formula, symmetry, theory, result
orthorhombic YZrS3, Pnma, r²SCAN, compression modulus 95 GPa
tetragonal Ca2AgIn5, I4/mmm, r²SCAN, ⟨q_Bader⟩(Ca) 1.31 e; ⟨q_Bader⟩(Ag) -0.58 e; ⟨q_Bader⟩(In) -0.41 e
monoclinic La4NiTe, P2_1/m, r²SCAN, nearest-neighbour La–Ni distance 2.71 Å; nearest-neighbour La–Te distance 3.33 Å
CoGe2, C2/m, r²SCAN, 450 nm reflectance 50 %; 550 nm reflectance 52 %; 633 nm reflectance 52 %; 650 nm reflectance 51 %
monoclinic Pd8Cu2Bi, C2/m, r²SCAN, "optical dielectric constant (real part, 633 nm) -9.0; ε2 at 633 nm 20"
SrCaPd2, Amm2, r²SCAN, computed Eg 0.00 eV
tetragonal Ni2PdZn4, I4/mmm, r²SCAN, nearest-neighbour Ni–Zn distance 2.50 Å; nearest-neighbour Pd–Zn distance 2.50 Å
orthorhombic Rb2Zn5As4, Cmcm, r²SCAN, mean Bader basin volume V_Bader of Rb 24.9 Å³; mean Bader basin volume V_Bader of Zn 15.5 Å³; mean Bader basin volume V_Bader of As 29.0 Å³
tetragonal Sr3Cu2O4F2, I4/mmm, r2SCAN+U, max. atomic-sphere spin moment ms 0.56 μ_B
monoclinic Ba12Rh5Ag, C2/m, r2SCAN+rVV10, V/N 42.6 Å^3/atom
cubic Ba3Mg20In14, Pm-3m, r²SCAN, ⟨q_Bader⟩(Ba) 1.15 e; ⟨q_Bader⟩(Mg) 1.33 e; ⟨q_Bader⟩(In) -2.14 e
triclinic C22H32N2NiO10, P1, r2SCAN+rVV10, shear modulus of elasticity 7.4 GPa; Young modulus 19.8 GPa; lateral contraction ratio ν 0.33; crystal density 1.63 g/cm³; B 16.2 GPa; universal anisotropy index (5G_V/GR + KV/KR − 6) 2.3